First-principles data

1. the aqueous cleavage of the Si-O bond of Si(OH)3-OH by H3PO4, 1 further explicit water, etchant at 1 mol/L, an alternative to the lowest path found, associative path: ωB97M-V/SMD//B3LYP-D4 (remark: this method missed its lab check) Gibbs free energy of activation ΔG‡ at 25 °C for the greatest climb from the reactants or any previously reached minimum 59.7 kJ mol⁻¹
2. ZnSe (F-43m) with Li on 6.25% of the Zn sites (1.4×10²¹ cm⁻³), periodic array of neutral dopants, at the undoped r2SCAN lattice, no spin-orbit coupling: r2SCAN (remark: the same calculation in HSE06 missed its lab check) calculated change in E$_g$ with doping (host-like valence edge to host-like conduction edge) 0.145 eV
3. zinc-blende InP, In on the P site (In$_{\mathrm{P}}$), spin state with total moment 1 μB for defect charge -1 and 0 μB for defect charge -2: HISS ΔQ (-1/-2) 2.89 amu^½ Å, largest atom displacement on changing charge state, -1/-2 0.11 angstrom
4. clausthalite (PbSe), In at the Pb position (In$_{\mathrm{Pb}}$), under the most favourable growth conditions for the dopant, Δμ_In = 0 eV and Δμ_Pb = -0.03 eV relative to the elemental phases: r²SCAN+rVV10 with HSE06 band edges (remark: not checked against measurements) formation energy in the +1 charge state with the Fermi level at the valence band maximum -0.10 eV, formation energy in the -1 charge state with the Fermi level at the valence band maximum 1.05 eV, formation energy with the Fermi level at midgap 0.26 eV
5. Hf(NEtMe)4 adsorbed on bare Ti(0001), not dissociated, surface concentration 0.64E14 cm-2: r²SCAN+rVV10 (remark: the slab's magnetism is unchecked; the slab's magnetism is probably much exaggerated; at best metastable, as a reacted form is lower in r2SCAN+rVV10; some Bader basins are ill defined) net QTAIM charge of the adsorbate -1.03 e
6. rhombohedral YOF, Sc at the Y position (Sc$_{\mathrm{Y}}$): r²SCAN with HSE06 band edges (remark: less sure for a partly filled d or f shell; the carriers may be the host's own; a charge may not be stable; the host's gap may be too narrow) acceptor ionization energy (0/-1) 6.10 eV, (0/-1) defect level below the bottom of the conduction band 0.54 eV, (-1/-2) defect level above the top of the valence band 6.20 eV, (-1/-2) defect level below the bottom of the conduction band 0.44 eV
7. OH on Sb's site in free-standing monolayer antimonene (buckled honeycomb): rev-vdW-DF2 favored charge state with the Fermi energy at the gap centre 0.00 e
8. SiH$_3$SiH$_2$* on Ru(10-15) bearing 2.4 pre-adsorbed N,N′-dimethylacetamidinate (Me-amd) ligands per nm², 1.69 nm² cell, Me-amd: N,N'-dimethylacetamidinate: RPBE//rev-vdW-DF2 (remark: the same calculation in rev-vdW-DF2 missed its lab check on clean surfaces; an adsorbate has partly split; an adsorbed state may be short-lived) E$_{form}$ using SiH$_4$ gas and H$_2$ gas as references -1.32 eV
9. m-ZrO$_2$, Sc-Cl pair (Sc$_{\mathrm{Zr}}$–Cl$_{\mathrm{O}}$), charge +1, spin 1/2, on the O site with 3 Zr at a mean 2.09 Å, about C1 symmetry, nucleus: O with 4 Zr at 2.16 to 2.27 Å, 2.82 Å from the atom with the most spin: r²SCAN on HSE06 geometries (remark: this charge is never the stable one) electric quadrupole interaction constant eQV_zz/h of O-17 -0.89 MHz, local spin population from Voronoi analysis 0.024 electrons
10. sinoite (Si$_2$N$_2$O), diffusion of interstitial vanadium, path: the lowest for long-range travel along one line, charge +2: r2SCAN (remark: a rival form or path lies close; the supercell may bias an open shell's anisotropy; not checked against measurements) lowest principal component of the activation elastic dipole tensor, transition state minus the orientation average of the ground state (positive if the crystal expands) 2.5 eV, intermediate principal value of the saddle-point elastic dipole tensor relative to the orientation-averaged ground state (positive = expansive) 4.9 eV, largest principal value of the saddle-point elastic dipole tensor relative to the orientationally averaged ground-state dipole tensor (positive for lattice expansion) 11.8 eV
11. a-InGaZnO (In:Ga:Zn = 1:1:4), Zn atom (bonded to 5 O; 2.53 Å from the defect) at interstitial H (charge +1; as a hydroxyl; nearest metals Zn at 2.4 Å, In at 2.5 Å, Zn at 2.5 Å, In at 2.6 Å and Zn at 2.7 Å): r2SCAN (remark: such values missed their lab check; a learned potential made the glass; includes a lasting rearrangement of the glass) zinc-67 quadrupolar coupling C_Q -23.8 MHz, electric-field-gradient (EFG) asymmetry η 0.67
12. lone Mo adatom at a square-microfaceted A step on Ag(111): transition-state theory on PBEsol with r²SCAN+rVV10's prefactor (remark: the same calculation in r2SCAN+rVV10 missed its lab check on barriers; the adatom is metastable, as it's lower once it enters or rearranges the surface) hop frequency per pathway along the bottom of the step at 25 °C 1.5e+06 s⁻¹, hop frequency per pathway along the bottom of the step at 100 °C 2.7e+07 s⁻¹, hop frequency per pathway along the bottom of the step at 250 °C 7.1e+08 s⁻¹, hop frequency per pathway along the bottom of the step at 400 °C 4.4e+09 s⁻¹
13. surface dissociation step AlH(CH$_3$)$_2$F* + * → Al(CH$_3$)$_2$F* + H* on Al/Ru-terminated RuAl(110): harmonic transition-state theory on RPBE//rev-vdW-DF2 (remark: the saddle has no imaginary mode on a rigid slab; the saddle is mainly another motion than the bond's breaking) log10 k$_f$(200 °C) in s⁻¹ 12.4, log10 k$_f$(300 °C) in s⁻¹ 12.4, log10 k$_f$(400 °C) in s⁻¹ 12.4, log10 of the backward rate constant in site⁻¹ s⁻¹ at 300 °C and unit coverages 6.7
14. Ge(100)(2×1) with 0.5 ML OH and 0.5 ML H paired on each dimer, with OH confined to one side of the row, N atom (in C11H24HfN3; bonded to 2 C and Hf; accepting an H bond from O; one of 2 alike) of reacted HfCp(NMe2)3 (turned into C11H24HfN3 (with H from the slab, on O)), θ = 0.78 nm⁻²: r²SCAN+rVV10 (remark: other products may be lower) length of the shortest nitrogen–carbon bond 1.45 angstrom, distance from N to its farthest bonded C neighbor 1.46 angstrom, N-Hf bond distance 2.17 angstrom, H-bond distance as acceptor, measured to the H on the donor O 1.77 angstrom, height relative to the topmost heavy atom of the surface before adsorption 1.2 angstrom
15. a-InGaZnO (In:Ga:Zn = 2:1:3), O atom (bonded to 2 In and 2 Zn; 2.59 Å from the defect) at interstitial H (charge -1; as a hydroxyl; nearest metals Zn at 2.5 Å, In at 2.5 Å, Zn at 2.5 Å, Zn at 2.6 Å and In at 2.7 Å): r2SCAN (remark: such values missed their lab check; a learned potential made the glass; it may ionize in a larger cell; metals trap two of the electrons, and in HSE06 such forms are almost never as stable as charge +1) ¹⁷O NMR quadrupolar coupling parameter C_Q -1.53 MHz, electric-field-gradient (EFG) asymmetry η 0.67
16. Si-Si bond oxidation of SiH$_3$-SiH$_3$ (silicon cluster model) by HO$_2$⁻ in aqueous solution, no additional explicit water molecules, 1 M etchant, stepwise oxidation: PBE0-D3(BJ)/SMD//B3LYP-D4 (remark: this method missed its lab check; with so few waters the barrier may be far off) Gibbs free energy of activation ΔG‡ at 25 °C for the greatest climb from the reactants or any previously reached minimum 31.8 kJ mol⁻¹, log10(k$_{Eyring}$/s⁻¹) per bond at 25 °C with 1 mol/L etchant 7.2
17. a-InGaZnO (In:Ga:Zn = 1:2:1), O atom (bonded to 1 In, 1 Ga and 1 Zn; 3.68 Å from the defect) at interstitial H (charge -1; as a hydroxyl; nearest metals Zn at 2.5 Å, Ga at 2.5 Å, Ga at 2.6 Å, Zn at 2.9 Å and Ga at 3.1 Å): HSE06 on r²SCAN geometries (remark: such values missed their lab check; a learned potential made the glass; it may ionize in a larger cell; metals trap two of the electrons, and in HSE06 such forms are almost never as stable as charge +1; includes a lasting rearrangement of the glass) ¹⁷O NMR quadrupolar coupling parameter C_Q 5.31 MHz
18. free-standing wurtzite (P6_3mc) ZnO(0001) slab with 10 cation layers, 2×2 cell, adsorbates: OH⁻ (positive face) and H⁺ (negative face), coverage 2 per 36 Å² on each face: r²SCAN+rVV10 (remark: not checked against measurements; sensitive to the arrangement of H) vacuum level difference between the polar faces (positive minus negative) -0.07 eV
19. a-In-Ga-O (cation ratio In:Ga = 1:5), O atom (neighbours Ga at 1.80 Å (which has 4 O), Ga at 1.85 Å (5 O), Ga at 1.93 Å (5 O)), defect-free quenched configuration #1, spectral broadening 1 eV, measured ZnO peak used as the energy calibration standard: r²SCAN with half a core hole (remark: such values missed their lab check; a learned potential made the glass) O K-edge onset energy (σ = 0.25 Mb) 533.39 eV, spectral centroid E$_c$ of the oxygen K-edge absorption in the range 528 to 548 eV 539.75 eV, energy of the 1st of 3 peaks in the oxygen K-edge X-ray absorption spectrum 535.0 eV, energy of the 2nd of 3 maxima in the oxygen K-edge X-ray absorption spectrum 538.5 eV, position of the 3rd of 3 oxygen K-edge X-ray absorption peaks 542.2 eV
20. a-InGaZnO (In:Ga:Zn = 2:3:1), In atom (bonded to 5 O; to 4 O without the defect; 3.83 Å from the defect) at an O vacancy holding one H (charge +1; as H on metal; the missing O was bonded to 2 Ga and 1 Zn; nearest metals Ga at 1.7 Å, Zn at 2.2 Å, Ga at 2.2 Å, Zn at 2.8 Å and Ga at 3.2 Å): LAK on r²SCAN geometries (remark: such values missed their lab check, which had only other elements; a learned potential made the glass; includes a lasting rearrangement of the glass) ¹¹⁵In quadrupolar coupling constant C_Q -283 MHz
21. HfS$_2$ monolayer on a polar single-layer CuGaP$_2$Se$_6$ substrate, √3×√3 overlayer rotated by 30° on a 1×1 polar layer strained to match it, the polar layer's out-of-plane polarization pointing into HfS$_2$, which sits on the side holding the Cu: rev-vdW-DF2 with spin-orbit coupling (remark: not checked against measurements) VBM relative to the vacuum level above, at Γ of the folded supercell Brillouin zone -5.519 eV, proportion of the valence-band-edge state localised in layer 1 from the bottom 100 %, proportion of the valence-band-edge state localised in layer 2 from the bottom 0.00 %, CBM vs. the upper vacuum level, at the folded-zone M point of the supercell -5.350 eV, wavefunction weight on layer 1 from the bottom at the conduction band edge E$_c$ 2 %, wavefunction weight on layer 2 from the bottom at the conduction band edge E$_c$ 98 %
22. amorphous In-Ga-Zn oxide (In:Ga:Zn = 3:1:1), Ga atom (bonded to 5 O at 1.89 to 2.17 Å), defect-free, quenched sample 6: r²SCAN with semicore states (remark: such values missed their lab check; a learned potential made the glass) ⁷¹Ga quadrupole coupling constant (C_Q) 16.2 MHz
23. α-cristobalite SiO2(101) with 4.9 single silanols per nm², etch step (*O)SiF(CH3)2 + HF(g) → *OH + SiF2(CH3)2(g) (HF breaking the last Si-O back bond), 1.63 nm² cell: rev-vdW-DF2//r²SCAN+rVV10 (remark: r2SCAN+rVV10 missed its lab check on barriers) intrinsic activation barrier (referenced to the adsorbed reactants) 1.16 eV, TS energy relative to isolated reactants 0.54 eV, activation energy of the reverse reaction starting from the adsorbed products 1.02 eV
24. pristine Ir(111) slab, band of the antisymmetric Ti-N stretch of N bonded to two C, Ir and Ti (mixed with the skeletal bend at N bonded to two C, Ir and Ti; one mode per cell) at the reacting site after the step Ti(NMe2)4 → Ti(NMe2)3* + NMe2*, in-plane cell area of 1.0 nm²: r²SCAN+rVV10 (remark: such values missed their lab check in r2SCAN+rVV10; the product may have lower forms) harmonic vibrational wavenumber ν̃ 555 cm-1, vibrational wavenumber in the harmonic approximation with hydrogen exchanged for deuterium 499 cm-1